According to r2SCAN+rVV10, an isolated Mn adatom on Au(111) under 3% biaxial compressive strain (remark: the adatom is metastable, as it's lower once it enters or rearranges the surface) has a shortest distance to an Au atom at the most stable adsorption site of 2.58 angstrom, a height above the topmost atom of the clean surface at the most stable adsorption site of 1.98 angstrom, a Bader charge q in the most favorable site of 0.87 e and an absolute Hirshfeld spin moment of the adatom at its most stable site of 4.90 Bohr magnetons.